non-crystalline Ga-Zn oxide of metal composition Ga:Zn = 2:1, O atom (bonded to 2 Ga and 1 Zn at 1.86 to 2.01 Å), quenched structure 7, no defects; r2SCAN (remark: such values missed their lab check; a learned potential made the glass); ¹⁷O C_Q: 4.69 MHz; ηQ: 0.25
non-crystalline In-Ga oxide of metal composition In:Ga = 2:1, O atom (bonded to 2 In and 1 Ga; 3.58 Å from the defect) at an O vacancy (charge 0; the missing O was bonded to 3 In and 1 Ga; nearest metals In at 2.0 Å, In at 2.1 Å, In at 2.1 Å, Ga at 2.3 Å and Ga at 4.0 Å); r2SCAN (remark: such values missed their lab check; a learned potential made the glass; it may ionize in a larger cell); ¹⁷O C_Q: 4.69 MHz; ηQ: 0.77
amorphous 2:3:1 indium-gallium-zinc oxide, O atom (bonded to 2 Ga and 1 Zn; 2.56 Å from the defect) at interstitial H (charge -1; as a hydroxyl; nearest metals Ga at 2.3 Å, Zn at 2.5 Å, Zn at 2.8 Å, Ga at 2.9 Å and In at 2.9 Å); LAK on r²SCAN geometries (remark: such values missed their lab check; a learned potential made the glass; it may ionize in a larger cell; metals trap two of the electrons, and in HSE06 such forms are almost never as stable as charge +1); ¹⁷O C_Q: 4.47 MHz
amorphous In-Zn oxide (In:Zn = 1:1), O atom (of a hydroxyl; neighbours Zn at 1.90 Å (which has 4 O), Zn at 2.03 Å (4 O), In at 2.35 Å (5 O); H at 1.002 Å; 1.0 Å from the defect) at interstitial H (charge +1; as a hydroxyl; nearest metals Zn at 2.5 Å, Zn at 2.5 Å, In at 2.7 Å, In at 3.0 Å and In at 3.0 Å); HSE06 on r²SCAN geometries (remark: such values missed their lab check; a learned potential made the glass); ¹⁷O C_Q: -4.34 MHz; ηQ: 0.08
non-crystalline Ga-Zn oxide of metal composition Ga:Zn = 5:1, O atom (bonded to 3 Ga; 3.08 Å from the defect) at an O vacancy (charge 0; the missing O was bonded to 3 Ga; nearest metals Ga at 1.2 Å, Ga at 1.7 Å, Ga at 2.6 Å, Ga at 3.1 Å and Ga at 3.1 Å); HSE06 on r²SCAN geometries (remark: such values missed their lab check; a learned potential made the glass; includes a lasting rearrangement of the glass); ¹⁷O C_Q: 6.00 MHz
non-crystalline In-Zn oxide of metal composition In:Zn = 2:1, O atom (bonded to 3 In; 2.93 Å from the defect) at an O vacancy (charge 0; the missing O was bonded to 3 In and 1 Zn; nearest metals In at 1.2 Å, In at 2.2 Å, In at 2.4 Å, Zn at 2.6 Å and In at 3.6 Å); HSE06 on r²SCAN geometries (remark: such values missed their lab check; a learned potential made the glass; it may ionize in a larger cell; the sign means little, as η is near 1); ¹⁷O C_Q: 5.51 MHz
non-crystalline In-Ga oxide of metal composition In:Ga = 1:2, O atom (bonded to 2 In and 2 Ga; to 2 In and 1 Ga without the defect; 3.67 Å from the defect) at interstitial H (charge -1; as a hydroxyl; nearest metals Ga at 2.5 Å, In at 2.7 Å, Ga at 2.8 Å, Ga at 3.0 Å and In at 3.1 Å); HSE06 on r²SCAN geometries (remark: such values missed their lab check; a learned potential made the glass; metals trap two of the electrons, and in HSE06 such forms are almost never as stable as charge +1); ¹⁷O C_Q: -3.54 MHz
amorphous 1:2:1 indium-gallium-zinc oxide, O atom (neighbours Ga at 1.89 Å (which has 4 O), Ga at 1.93 Å (4 O), Zn at 2.04 Å (4 O), Zn at 2.12 Å (4 O); 2.56 Å from the defect) at an O vacancy holding one H (charge +1; as H on metal; the missing O was bonded to 2 Ga and 1 Zn; nearest metals Ga at 1.7 Å, Zn at 2.2 Å, Ga at 2.9 Å, Ga at 3.0 Å and Zn at 3.3 Å); LAK on r²SCAN geometries (remark: such values missed their lab check; a learned potential made the glass; includes a lasting rearrangement of the glass; the sign means little, as η is near 1); ¹⁷O C_Q: 3.10 MHz; ηQ: 0.91
Ga2O3 in the amorphous phase, O atom (bonded to 3 Ga; 2.74 Å from the defect) at an O vacancy holding two H (charge 0; as two H on metals; the missing O was bonded to 3 Ga; nearest metals Ga at 1.9 Å, Ga at 2.2 Å, Ga at 2.6 Å, Ga at 2.7 Å and Ga at 2.9 Å); HSE06 on r²SCAN geometries (remark: such values missed their lab check; a learned potential made the glass); ¹⁷O C_Q: 3.60 MHz
non-crystalline In-Zn oxide of metal composition In:Zn = 1:2, O atom (neighbours Zn at 1.95 Å (which has 4 O), Zn at 1.99 Å (3 O), In at 2.11 Å (5 O), In at 2.34 Å (6 O); 2.7 Å from the defect) at an O vacancy holding two H (charge 0; as two H on metals; the missing O was bonded to 1 In and 3 Zn; nearest metals Zn at 1.9 Å, Zn at 2.0 Å, In at 2.1 Å, Zn at 2.7 Å and Zn at 2.9 Å); LAK on r²SCAN geometries (remark: such values missed their lab check; a learned potential made the glass); ¹⁷O C_Q: 1.60 MHz; ηQ: 0.09
amorphous In-Ga-Zn oxide (In:Ga:Zn = 3:1:1), O atom (bonded to 2 In, 1 Ga and 1 Zn at 1.86 to 2.48 Å), defect-free, quenched sample 6; r2SCAN (remark: such values missed their lab check; a learned potential made the glass); ¹⁷O C_Q: -3.24 MHz; ηQ: 0.31
amorphous In-Ga-Zn oxide (In:Ga:Zn = 1:1:4), O atom (bonded to 1 Ga and 3 Zn at 1.86 to 2.05 Å), defect-free, quenched sample 5; HSE06 on r²SCAN geometries (remark: such values missed their lab check; a learned potential made the glass); ¹⁷O C_Q: -2.53 MHz